Computed values

[rev-vdW-DF2//r2SCAN+rVV10] clean (110) surface of tungsten, reaction [C2H5O]* + Hf(MeCp)2Me(OMe) → Me* + [C2H5O]Hf(MeCp)2(OMe) (Hf(MeCp)2Me(OMe) = methoxo(methyl)bis(methylcyclopentadienyl)hafnium) at a full inhibitor layer of ethanol (bound by EtOH → C2H5O* + ½ H2; 6.7 per nm²), surface cell area 1.48 nm² (remark: not checked against measurements; a higher saddle may lie on the way; an inhibitor lifts off the surface, over an unknown barrier; includes a rearrangement of the surface; the top may be a constrained point on the way into the layer): transition-state energy relative to the separated reactants = 2.40 eV
[optB88-vdW//r2SCAN+rVV10] a-Al₂O₃ with an OH site density of 7.2 sites/nm², reaction [C6H5S]* + MoCl5 → Cl* + [C6H5S]MoCl4 at a full inhibitor layer of benzenethiol (bound by PhSH + OH* → C6H5S* + H2O; 2.7 per nm²), surface cell area 1.11 nm² (remark: not checked against measurements; a higher saddle may lie on the way; a lower path may exist; one patch of a glass that a learned potential made; the slab has a lower form; the top may be a constrained point on the way into the layer): transition-state energy relative to the separated reactants = -0.70 eV
[r2SCAN on r2SCAN+rVV10 geometries] amorphous SiOC (9 at.% C, no H, modeled as Si₄₂C₁₀O₆₄), reaction Si-O + H2O → Si-OH + H-O of one molecule with one Si-O bond, site selected as typical, Si–O distance 1.61 Å, first shell of 4 O for the attacked Si and 2 Si for the leaving O, Si–O–Si = 129° (remark: barely checked against measurements; the glass is a bond-switching model; probably about 0.2 eV too low, to judge by coupled cluster on molecules; the attacked bond doesn't fully break): relative TS energy ΔE_TS (w.r.t. the gas-phase reactant and guest-free glass) = 1.47 eV, ΔE‡ relative to the molecule's lowest minimum beside the bond = 1.79 eV
[ωB97M-V//r2SCAN+rVV10] SiOCH model surface of methylated a-SiO₂ (2.8 Si-CH₃/nm², 1.4 OH/nm²), reaction O-[C4H12NSi]* + Hf(NMe2)4 → O-Hf(NMe2)3* + [C4H12NSi]NMe2 (Hf(NMe2)4 = tetrakis(dimethylamido)hafnium) at a full inhibitor layer of bis(dimethylamino)dimethylsilane (bound by SiMe2(NMe2)2 + H* → SiC4H12N* + C2H7N; 0.7 per nm²), surface cell area 1.45 nm² (remark: not checked against measurements; one patch of a glass that a learned potential made; the slab may have a lower form): transition-state energy relative to the separated reactants = 1.05 eV, reaction barrier from the adsorbed state = 1.98 eV, ΔE_rxn (separated reactants → adsorbed products) = -0.97 eV, ΔE_r for non-interacting reactants going to non-interacting products = -0.50 eV
[ωB97M-V//r2SCAN+rVV10] Si₀.₅Ge₀.₅(100)(2×1) at 1 ML Cl coverage (one Cl on each dimer atom), reaction Cl* + Ge2H6 → H* + GeH2(GeH3)Cl, surface cell area 1.22 nm² (remark: r2SCAN+rVV10 missed its lab check on barriers; a lower path may exist; one random arrangement of the alloy): transition-state energy relative to the separated reactants = 1.19 eV
[r2SCAN+rVV10] amorphous SiBCN with 8% H (modelled as Si28B24N54C8H10), reaction Si-C + H2O → Si-OH + H-C of one molecule with one Si-C bond, lowest found in a search over such bonds (remark: barely checked against measurements; the glass is a bond-switching model; this glass's gap and easiest reactions may be those of defects; probably about 0.2 eV too low, to judge by coupled cluster on molecules; the molecule may have easier ways to react; a higher saddle may lie on the way): relative TS energy ΔE_TS (w.r.t. the gas-phase reactant and guest-free glass) = -0.36 eV
[optB88-vdW//r2SCAN+rVV10] clean (110) surface of molybdenum, reaction [C4H9S]* + MoO2(acac)2 → acac* + [C4H9S]MoO2(acac) (MoO2(acac)2 = bis(acetylacetonato)dioxomolybdenum) at a full inhibitor layer of butanethiol (bound by BuSH → C4H9S* + ½ H2; 5.9 per nm²), surface cell area 1.54 nm² (remark: not checked against measurements; a structure isn't fully relaxed; from a constrained structure, not a true saddle; its electronic state is in doubt): transition-state energy relative to the separated reactants = 6.28 eV, reaction barrier from the adsorbed state = 7.22 eV
[HSE06-D3(BJ)//r2SCAN+rVV10] a-Si₃N₄ slab terminated by NH₂ (4.3 nm⁻²) and NH (4.3 nm⁻²), reaction [C2H3O2]* + Ru(EtCp)2 → EtCp* + [C2H3O2]Ru(EtCp) (Ru(EtCp)2 = bis(ethylcyclopentadienyl)ruthenium) at a full inhibitor layer of acetic acid (bound by AcOH + NH2* → C2H3O2* + NH3; 4.3 per nm²), surface cell area 1.16 nm² (remark: not checked against measurements; from a constrained structure, not a true saddle; its edge-sharing tetrahedra may be unusually reactive; one patch of a glass that a learned potential made; the slab has a lower form): transition-state energy relative to the separated reactants = 5.36 eV, reaction barrier from the adsorbed state = 6.17 eV
[PBE0-D3(BJ) on r2SCAN+rVV10 geometries] P-doped amorphous SiO2 (PSG) with eight Si atoms for every P atom (simulation cell Si₃₂P₄O₇₄), reaction P=O + NH3 → P(NH2)-OH of one molecule with one P=O bond, for a typical P=O bond of 1.46 Å, d(P–O) = 1.46, 1.55, 1.57, 1.57 Å at the attacked P, doubly bonded O coordinated to 1 P (remark: barely checked against measurements; the glass is a bond-switching model; probably about 0.2 eV too low, to judge by coupled cluster on molecules): relative TS energy ΔE_TS (w.r.t. the gas-phase reactant and guest-free glass) = 1.49 eV
[r2SCAN+rVV10] amorphous HfO2 with 6.7 OH per nm², reaction [C2H3O2]* + HfCp(NMe2)3 → NMe2* + [C2H3O2]Hf(C5H5)(NMe2)2* (HfCp(NMe2)3 = (cyclopentadienyl)tris(dimethylamido)hafnium) at a full inhibitor layer of acetic acid (bound by AcOH + OH* → C2H3O2* + H2O; 6.7 per nm²), less one molecule per cell,, 1.19 nm² cell (remark: not checked against measurements; one patch of a glass that a learned potential made): transition-state energy relative to the separated reactants = 1.65 eV, reaction barrier from the adsorbed state = 2.43 eV, ΔE_rxn (separated reactants → adsorbed products) = 1.01 eV
[optB88-vdW//r2SCAN+rVV10] pristine TiN(100), reaction Ru(tmm)(CO)3 → Ru(tmm)(CO)2* + CO* (Ru(tmm)(CO)3 = tricarbonyl(trimethylenemethane)ruthenium) at a full inhibitor layer of acetic acid (bound by AcOH → C2H3O2* + ½ H2; 5.6 per nm²), surface cell area 1.78 nm² (remark: not checked against measurements; from a constrained structure, not a true saddle; its electronic state is in doubt): transition-state energy relative to the separated reactants = 2.81 eV, reaction barrier from the adsorbed state = 3.42 eV, ΔE‡ shift of the TS level by the inhibitor (inhibited − uninhibited, best site on each) = 3.38 eV
[r2SCAN+rVV10] clean (111) surface of copper, reaction AlMe2(OiPr) → C5H12AlO* + H* (by C-H scission; AlMe2(OiPr) = isopropoxodimethylaluminium) at a full inhibitor layer of acetic acid (bound by AcOH → C2H3O2* + ½ H2; 6.7 per nm²), less one molecule per cell,, surface cell area 1.48 nm² (remark: not checked against measurements; the inhibitors move aside, over an unknown barrier): transition-state energy relative to the separated reactants = 0.20 eV, reaction barrier from the adsorbed state = 1.56 eV, ΔE‡ shift of the TS level by the inhibitor (inhibited − uninhibited, best site on each) = 0.94 eV, ΔE_rxn (separated reactants → adsorbed products) = -1.14 eV
[r2SCAN+rVV10] amorphous MoO3 with 4.1 OH per nm² (a model of molybdenum's native oxide), reaction Ru(tmm)(CO)3 → Ru(tmm)(CO)2* + CO (Ru(tmm)(CO)3 = tricarbonyl(trimethylenemethane)ruthenium) at a full inhibitor layer of (dimethylamino)trimethylsilane (bound by SiMe3(NMe2) + H* → SiC3H9* + C2H7N; 2.7 per nm²), less one molecule per cell,, 1.46 nm² cell (remark: not checked against measurements; from a constrained structure, not a true saddle; one patch of a glass that a learned potential made): transition-state energy relative to the separated reactants = 1.05 eV, ΔE‡ shift of the TS level by the inhibitor (inhibited − uninhibited, best site on each) = -0.10 eV
[rev-vdW-DF2//r2SCAN+rVV10] OH-covered wurtzite CoO(0001) (5.7 bridging OH/nm²) as a model for the native oxide on Co, reaction [C5H7O2]* + Ru(tmm)(CO)3 → [C5H7O2]Ru(tmm)(CO)2* + CO (Ru(tmm)(CO)3 = tricarbonyl(trimethylenemethane)ruthenium) at a full inhibitor layer of acetylacetone (enol) (bound by Hacac + OH* → C5H7O2* + H2O; 2.8 per nm²), surface cell area 1.40 nm² (remark: not checked against measurements; from a constrained structure, not a true saddle; other bonds change too; this method nearly closes the oxide's gap): transition-state energy relative to the separated reactants = 4.20 eV, reaction barrier from the adsorbed state = 4.71 eV
[rev-vdW-DF2//r2SCAN+rVV10] Si(100)-(2×1) surface with one OH and one H per dimer and all OH groups aligned on one side of the row, reaction O-H* + MoO2Cl2 → O-MoO2Cl* + HCl at a full inhibitor layer of (dimethylamino)trimethylsilane (bound by SiMe3(NMe2) + H* → SiC3H9* + C2H7N; 3.4 per nm²), less one molecule per cell,, surface cell area 1.18 nm² (remark: not checked against measurements; an unconfirmed saddle): transition-state energy relative to the separated reactants = 0.17 eV, reaction barrier from the adsorbed state = 0.83 eV, ΔE‡ shift of the TS level by the inhibitor (inhibited − uninhibited, best site on each) = 0.31 eV
[HSE06-D3(BJ)//r2SCAN+rVV10] hydroxylated m-ZrO₂(1̄11) with 4.5 bridging OH/nm², reaction O-H* + HfCp2Me2 → O-Hf(C5H5)2Me* + CH4 (HfCp2Me2 = bis(cyclopentadienyl)dimethylhafnium), surface cell area 1.33 nm² (remark: r2SCAN+rVV10 missed its lab check on barriers): transition-state energy relative to the separated reactants = -0.90 eV
[r2SCAN+rVV10] bare Ru(0001), reaction AlMe2(OiPr) → AlMe(OiPr)* + Me* (AlMe2(OiPr) = isopropoxodimethylaluminium) at a full inhibitor layer of acetic acid (bound by AcOH → C2H3O2* + ½ H2; 7.6 per nm²), less one molecule per cell,, 1.57 nm² cell (remark: not checked against measurements; from a constrained structure, not a true saddle): transition-state energy relative to the separated reactants = -0.40 eV, reaction barrier from the adsorbed state = 0.77 eV
[PBE0-D3(BJ) on r2SCAN+rVV10 geometries] Si₂₇C₁₈O₄₅H₅₄ model of organosilicate glass (SiCOH) with a methyl-to-silicon ratio of 2:3, reaction Si-CH3 + HCl → Si-Cl + CH4 of one molecule with one Si-CH3 bond, a single typical 1.84 Å bond between the attacked Si (bound to 3 O, 1 C) and the leaving C (bound to 3 H, 1 Si, angles to the bond 107°, 112°, 113°) (remark: barely checked against measurements; the glass is a bond-switching model; probably about 0.2 eV too low, to judge by coupled cluster on molecules): relative TS energy ΔE_TS (w.r.t. the gas-phase reactant and guest-free glass) = 1.69 eV, ΔE‡ relative to the molecule's lowest minimum beside the bond = 1.67 eV
[r2SCAN+rVV10] clean (111) surface of platinum, reaction Mo(CO)6 → Mo(CO)5* + CO*, surface cell area 1.07 nm² (remark: this method missed its lab check on barriers; its electronic state is in doubt): transition-state energy relative to the separated reactants = -2.89 eV
[rev-vdW-DF2 on r2SCAN+rVV10 geometries] amorphous SiOₓ with x = 1.5 (modelled as Si44O66), reaction Si-Si + H2O → Si-OH + H-Si of one molecule with one Si-Si bond, mean over 2 typical bonds (remark: barely checked against measurements; the glass is a bond-switching model; probably about 0.2 eV too low, to judge by coupled cluster on molecules; many such bonds gave no path): relative TS energy ΔE_TS (w.r.t. the gas-phase reactant and guest-free glass) = 1.89 eV, ΔE‡ relative to the molecule's lowest minimum beside the bond = 2.32 eV
[r2SCAN+rVV10] clean (001) surface of C54-type TiSi₂, reaction Ru(acac)2(CO)2 → Ru(acac)2(CO)* + CO* (with further changes of bonds; Ru(acac)2(CO)2 = bis(acetylacetonato)dicarbonylruthenium), surface cell area 1.57 nm² (remark: this method missed its lab check on barriers; a lower path may exist; the slab has a lower form): transition-state energy relative to the separated reactants = -2.11 eV
[rev-vdW-DF2 on r2SCAN+rVV10 geometries] a-TiO₂, reaction Ti-O + H2 → Ti-H + H-O of one molecule with one Ti-O bond, scissile bond of 1.82 Å chosen to give a low-energy product, attacked Ti center 5-fold coordinated by O, departing O 2-fold by Ti with a bond angle of 146° (remark: barely checked against measurements; a learned potential made the glass; other bonds change too; probably about 0.2 eV too low, to judge by coupled cluster on molecules; the search is unsure in glasses with a metal; reducing the cations instead may be far more favourable; the attacked bond doesn't fully break): relative TS energy ΔE_TS (w.r.t. the gas-phase reactant and guest-free glass) = 1.54 eV, ΔE‡ relative to the molecule's lowest minimum beside the bond = 0.77 eV
[PBE0-D3(BJ) on r2SCAN+rVV10 geometries] amorphous LaAlO3, reaction La-O + NH3 → La-NH2 + H-O of one molecule with one La-O bond, at one 2.37 Å bond picked for a low product, with the attacked La bonded to 6 O, and the leaving O to 4 La at angles of 96°, 115° and 138° to the bond (remark: barely checked against measurements; a learned potential made the glass; other bonds change too; probably about 0.2 eV too low, to judge by coupled cluster on molecules; the search is unsure in glasses with a metal; the attacked bond doesn't fully break): relative TS energy ΔE_TS (w.r.t. the gas-phase reactant and guest-free glass) = 0.87 eV
[r2SCAN+rVV10] amorphous Ta2O5 with 4.7 OH per nm², reaction O-H* + HfCp(OMe)3 → O-Hf(C5H5)(OMe)2* + MeOH (HfCp(OMe)3 = (cyclopentadienyl)trimethoxohafnium), 1.27 nm² cell (remark: this method missed its lab check on barriers; one patch of a glass that a learned potential made; the slab has a lower form): transition-state energy relative to the separated reactants = -1.74 eV